Computed values

According to r2SCAN-D4/SMD//B3LYP-D4, H3PO4-induced splitting of SiF3-OSi(OH)3 (SiO2 model cluster) at its Si–O bond under aqueous conditions (2 added explicit waters, c(etchant) = 1 mol/L, associative path instead of the lowest path located) (remark: this method missed its lab check) has a Gibbs energy barrier at 25 °C (largest rise from the reactants or any minimum reached first) of 54.5 kJ/mol.
At the r2SCAN+rVV10 level, the reaction O-Fe(C5H5)* + H2 → O-FeH* + CpH (co-reactant's ligand exchange; following O-H* + FeCp2 → O-Fe(C5H5)* + CpH; the grafted Fe is bonded to one O and one OH of the surface) on SiO2(101) surface (α-cristobalite) bearing 4.9 OH/nm² as single silanols (cell cross-section 1.63 nm² parallel to the surface) shows a length of the new Fe-H bond in the product of 1.62 Å.
At the DFT-r2SCAN level, lanthanum-site silicon complexed with interstitial hydrogen in hexagonal La2O3 [P-3m1, no. 164] (charge +2, C1 but nearly Cs symmetry, local vibrational mode: the 2nd highest of 7) (remark: may depend on the cell's size and k-points) shows a share of the mode's kinetic energy (on the defect's Si) of 0.46, a share of the mode's kinetic energy (on an O 1.65 Å from the defect's Si, the highest in share of 3 such) of 0.29, a share of the mode's kinetic energy (on an O 1.65 Å from the defect's Si, the 2nd highest in share of 3 such) of 0.15, a share of the mode's kinetic energy (on the defect's H) of 0.05, a share of the mode's kinetic energy (on an O 1.65 Å from the defect's Si, the 3rd highest in share of 3 such) of 0.04 and an angle of the motion from the c axis (for the defect's Si) of 85 degrees.
According to r2SCAN+rVV10//rev-vdW-DF2, Ir(hfac)(CO)2 adsorbed on Ir(111) precovered with 5.6 NH per nm² (1.61 nm² cell, hfac: hexafluoroacetylacetonate) (remark: the same calculation in rev-vdW-DF2 missed its lab check on clean surfaces; the layer rearranges into a lower form than its reference; the layer has a lower arrangement that the search missed; the search may have missed a lower arrangement of the layer) has an adsorption energy (negative if bound) of -3.29 eV.
At the DD-RSH-CAM level, gallium-site bismuth in luzonite-type AlAs4Ga3 (atomically ordered alloy) (remark: spin-orbit coupling matters here, and is left out) shows a transition level above valence band (+2/+1) of 0.46 eV, a transition level below conduction band (+2/+1) of 1.43 eV, a transition level above valence band (+1/0) of 0.92 eV and a transition level below conduction band (+1/0) of 0.97 eV.
At the rev-vdW-DF2 level, H interstitial within a freestanding 1T-PtS2 monolayer (remark: the same atoms are lower as another defect; such values missed their lab check) shows a transition level above valence band (+1/0) of -0.04 eV, a transition level below conduction band (+1/0) of 1.80 eV, a transition level relative to the vacuum level (+1/0) of -6.60 eV, a transition level above valence band (0/-1) of 1.33 eV, a transition level below conduction band (0/-1) of 0.43 eV and a transition level relative to the vacuum level (0/-1) of -5.23 eV.
According to DFT-HSE06, tin-site bismuth in rutile O2Sn (charge 0, spin 1/2, about D2h symmetry, nucleus: Sn with 6 O at 2.04 to 2.08 Å, 3.78 Å from the atom with the most spin, mean of 4 alike) (remark: the isotropic part lacks core polarization) has a principal ¹¹⁹Sn hyperfine value (smallest in size) of -156 MHz, a principal ¹¹⁹Sn hyperfine value (middle in size) of -157 MHz and a principal ¹¹⁹Sn hyperfine value (largest in size) of -166 MHz.
At the DFT-r2SCAN level, an O atom (of a hydroxyl; neighbours Ga at 1.87 Å (which has 4 O), Zn at 2.10 Å (4 O); H at 0.961 Å; 0.96 Å from the defect) at interstitial H (charge -1; as a hydroxyl; nearest metals Ga at 2.4 Å, Ga at 2.6 Å, Zn at 2.7 Å, Ga at 2.8 Å and Ga at 2.8 Å) in amorphous Ga-Zn-O with Ga:Zn = 1:1 (remark: such values missed their lab check; a learned potential made the glass; metals trap two of the electrons) shows a quadrupole coupling C_Q of ¹⁷O of -6.17 MHz and a field-gradient asymmetry η of 0.62.
At the ωB97M-V/SMD//B3LYP-D4 level, the second intermediate in the aqueous cleavage of the Sn-O bond of Sn(OH)3-OZn(OH)(H2O)2 (a cluster model of an oxide of In, Ga, Zn or Sn, such as IGZO or ITO) by H2O2 (keeping its O-O bond) (3 further explicit waters, etchant at 1 mol/L, a path on which the metal first binds the new group; at this point: with the bond whole and a new group other than water on the metal) shows a Sn-O Wiberg bond order (bond to the leaving group) of 0.42 and an intrinsic atomic orbital charge on the leaving O of -0.99 e.
According to LAK on r2SCAN geometries, an O atom (bonded to 3 Ga; 3.64 Å from the defect) at interstitial H (charge -1; as a hydroxyl; nearest metals Ga at 2.5 Å, Ga at 2.5 Å, Ga at 2.6 Å, Ga at 2.6 Å and Ga at 3.0 Å) in amorphous In-Ga-O with In:Ga = 1:5 (remark: such values missed their lab check; a learned potential made the glass; metals trap two of the electrons, and in HSE06 such forms are almost never as stable as charge +1) has a quadrupole coupling C_Q of ¹⁷O of 4.90 MHz.
At the DFT-PBEsol level, Cu at the coincidence boundary between Mo (110) and hexagonal wurtzite AlN (000-1) terminated by N (solute coverage 1 atom per 0.84 nm², 6:5 coincidence cell, 19.5° rotation, AlN strained 1.4% and -0.6%) (remark: the same calculation in r2SCAN missed its lab check; an idealized interface, with no sites tried inside the AlN) shows a Rice-Wang change in the work of separation per solute atom (negative if embrittling) (solute on the Mo fracture surface) of -0.03 eV.
At the RPBE//rev-vdW-DF2 level, the reaction Ru(CH3)Cp(CO)2(g) + 8 CH3CH(CH3)OH(g) → Ru(s) + 8 CH3C(CH3)O(g) + 2 CO(g) + 6 CH4(g) (remark: this method missed its lab check, putting depositions too far uphill) shows an electronic reaction energy of -1.09 eV, a reaction free energy with each gas at 1 bar (200 °C) of -7.41 eV, a reaction free energy with each gas at 1 bar (300 °C) of -8.54 eV and a reaction free energy with each gas at 1 bar (400 °C) of -9.66 eV.